Calculated properties

r2SCAN+U predicts that monoclinic Ti4BiGd3O14 (No. 4) has a volume of 12.1 Å³/atom.

r2SCAN+rVV10 gives rhombohedral ordered Cs0.75Rb1.25SeHI (No. 160) a volume of 38.4 Å³/atom.

r²SCAN gives layered perovskite Sr2MoO4 (I4/mmm) a largest atomic moment of 0.85 μB, a magnetisation of 0.00 T, a size of the spin polarisation at Fermi level of 0.00 % and a lead of parallel spins over the best other order of -72 meV per magnetic atom.

GGA-PBEsol predicts that cubic Y3CaTe4 (No. 221) has a density of 5.95 g/cm³, an energy above competing phases of 37 meV/atom and a states at Fermi level of 0.50 per eV per atom.

r²SCAN predicts that the (110) surface of RbSnBi (C2221) has a surface energy of 0.18 J/m2.

r2SCAN+rVV10 predicts that Rb2ZnI4 (P21/m) has a formation energy of -1.29 eV/atom.

r²SCAN predicts that Ca4LaIr (I4/m) has a bulk modulus of 23 GPa.

HSEsol gives NaLiSn2Te3 (R3m) a calculated least direct gap of 1.24 eV, a calculated band gap with spin-orbit coupling of 1.00 eV, a density of 5.05 g/cm³ and an energy above competing phases of 77 meV/atom.

r²SCAN gives HgBe4Te5 (I-4m2) a net magnetic moment of 0.00 μB/atom.

r2SCAN+rVV10 gives rhombohedral Y3LiNaTe2Se3 (No. 160) a formation energy of -1.81 eV/atom.

r2SCAN+rVV10 predicts that rhombohedral SnPo (No. 160) has a net magnetic moment of 0.00 μB/atom.

HSE06+D3 gives rhombohedral CuNaF2 (No. 166) a volume of 13.9 Å³/atom.

r²SCAN gives tetragonal V4Ca4Na4KO16F (No. 82) a formation energy of -2.86 eV/atom.

In the lab, Ga2ZnTe4 (defect chalcopyrite, I-4) shows a band gap of 1.35 eV (298 K, structure uncertain) and a density of 5.67 g/cm³ (structure uncertain). HSE gives tetragonal Ga2ZnTe4 (No. 121) a calculated least direct gap of 1.33 eV, a density of 5.52 g/cm³ and an energy above competing phases of 9 meV/atom.

r²SCAN gives tetragonal Mo4GaO6 (No. 127) a density of 7.02 g/cm³, an energy above competing phases of 89 meV/atom, a cohesive energy of 5.55 eV/atom and a states at Fermi level of 0.31 per eV per atom.

r2SCAN+U gives cubic Cr2Ga3Y3O12 (No. 230) a calculated band gap of 3.50 eV.